1. Mo$_3$S$_7$ [No. 5]: r2SCAN+rVV10 density 4.36 g/cm³, energy above competing phases 11 meV/atom, cohesive energy 4.84 eV/atom
2. WSe$_5$ [No. 1]: r2SCAN+rVV10 density 6.66 g/cm³, energy above competing phases 38 meV/atom, cohesive energy 3.92 eV/atom
3. Mn$_2$CoPt [No. 123]: DFT-r2SCAN density 11.21 g/cm³, energy above competing phases 70 meV/atom, cohesive energy 4.62 eV/atom, states at Fermi level 0.47 per eV per atom
4. TiP-type HfAs [No. 194], no spin: r2SCAN+rVV10 density 10.75 g/cm³, cohesive energy 6.05 eV/atom, states at Fermi level 0.282 per eV per atom